DFT results

| Compound | Symmetry | Case | Functional | Remark | Isotropic ¹⁷O HFCC [MHz] | Electron–nuclear dipolar coupling constant T for ¹⁷O (A∥ = A_iso + 2T) [MHz] | Oxygen-17 quadrupole coupling constant (QCC) [MHz] | EFG asymmetry parameter η | Voronoi spin population of the atom [electrons] | Atomic s spin population ρ_s (PAW sphere) [electrons] |
|---|---|---|---|---|---|---|---|---|---|---|
| monoclinic HfO2 | P21/c | Lu–Lu complex (LuHf–LuHf), charge -1, spin 1/2, about C1 symmetry, nucleus: O with 3 Hf at 2.05 to 2.15 Å, 2.68 Å from the atom with the most spin | DFT-HSE06 | this charge is never the stable one | -13.2 | -12.5 | -1.45 | 0.69 | 0.071 | 0.002 |